First-principles data

Zr<sub>2</sub>NbFe<sub>2</sub> [Immm] by r²SCAN (remark: without LO-TO splitting) -> top optical phonon 232 cm-1